Q: What does DFT (PBE) give for Tl4In4ICl3Br4 (I4mm) (remark: doubtful)?
A: The conduction-band effective mass is 0.30 m_e.

Task: estimate the DFT (PBE) result for a (100)-oriented surface of Mn2AlAs (P2_1) (4.7 Å film).
Answer: total magnetic moment per atom 1.49 μB per atom

Q: What does HSE06@PBE give for a (110)-oriented surface of B1 LiCl (3.6 Å film)?
A: The calculated Eg^dir is 6.473 eV.
In the lab, bulk LiCl (rock salt, Fm-3m) shows a band gap of 9.4 eV (mostly low-temperature values).

Task: estimate the HSE06@PBE result for hexagonal La2O3 (P-3m1).
Answer: calculated band-gap energy 5.72 eV
Experimentally, it has a band gap of 6.0 eV.

Task: estimate the DFT (PBE) result for a (100)-oriented surface of ordered Mg0.5Cd0.5Se (Pmn2_1) (8.5 Å film).
Answer: CBM depth below vacuum 3.95 eV

Q: What does SevenNet-0 (machine-learned potential) give for the point defect Rb(Cs) in β-CsCl (1 in 16)?
A: The ΔE_sub is -0.01 eV.

Q: What does DFT (PBEsol) give for a (110)-oriented surface of α-Ta (9.3 Å film)?
A: The surface energy σ is 2.58 J m⁻².
Measurements on Ta (Im-3m) find a mean surface energy of 2.5 J/m² (solid at melting point).

Task: estimate the DFT (PBE) result for a (111)-oriented surface of L12 Fe3Pt (8.6 Å film).
Answer: density of states within about 0.2 eV of the Fermi energy 1.216 states/eV per atom, electron spin polarization in an energy window around EF -77.44 % and maximum local spin moment 2.833 μ_B